We ran r2SCAN on chalcopyrite ZnGeP2 [I-42d] (+1.2% biaxial strain in the (001) plane) and found that its out-of-plane strain normal to (001) is -1.045 %.
We ran r2SCAN on L10 MnPd [P4/mmm] (+1% biaxial strain in the (001) plane) and found that its out-of-plane strain normal to (001) is -1.393 %.
When RuCo2NiSi8 [No. 123] (under biaxial strain of +3% in the (001) plane) is calculated with r2SCAN, the out-of-plane strain normal to (001) is -4.394 %.
When Cd2SSe [No. 141] (under biaxial strain of +1.5% in the (001) plane) is calculated with r2SCAN, the out-of-plane strain normal to (001) is -1.136 %.
When ScMnAsO [No. 129] (under biaxial strain of +1% in the (001) plane) is calculated with r2SCAN, the out-of-plane strain normal to (001) is -0.900 %.
When TiGeO4 [No. 119] (under biaxial strain of +1% in the (001) plane) is calculated with r2SCAN, the out-of-plane strain normal to (001) is -1.114 %.
When Nb2Pt [No. 140] (under biaxial strain of -0.8% in the (001) plane) is calculated with r2SCAN, the out-of-plane strain normal to (001) is 0.493 %.
We ran r2SCAN on Tl2CdZnF6 [No. 123] (under biaxial strain of +2.4% in the (001) plane) and found that its out-of-plane strain normal to (001) is -1.696 %.
When BaRh2GeAs [No. 107] (under biaxial strain of +3% in the (001) plane) is calculated with r2SCAN, the out-of-plane strain normal to (001) is -3.520 %.
We ran r2SCAN on Ga3AlN4 [I-42m] (-1.2% biaxial strain in the (001) plane) and found that its out-of-plane strain normal to (001) is 1.292 %.
We ran r2SCAN on KCd2InSe4 [I-42m] (+2% biaxial strain in the (001) plane) and found that its out-of-plane strain normal to (001) is -5.683 %.
When Mg4GeSe5 [No. 87] (under biaxial strain of +1% in the (001) plane) is calculated with r2SCAN, the out-of-plane strain normal to (001) is -0.480 %.
When Sr3Sc2O5S [No. 123] (under biaxial strain of +0.75% in the (001) plane) is calculated with r2SCAN, the out-of-plane strain normal to (001) is -0.662 %.
We ran r2SCAN on In4GaAs4Sb [I-4m2] (+0.75% biaxial strain in the (001) plane) and found that its out-of-plane strain normal to (001) is -0.777 %.
We ran r2SCAN on Mg5SSe4 [No. 139] (under biaxial strain of +1.5% in the (001) plane) and found that its out-of-plane strain normal to (001) is -0.866 %.
When ZnSnP2 [P-4m2] (+2% biaxial strain in the (001) plane) is calculated with r2SCAN, the out-of-plane strain normal to (001) is -2.015 %.